Simulation summary

ordered GeS₀.₅Te₀.₅ (Cm), boron on the germanium site (site 1 of 2), site fraction 1/18 by SevenNet-0 (machine-learned potential) (remark: doubtful: it relaxed to a cell whose proportions differ from the given one's by over 8%) => ΔE_sub 0.62 eV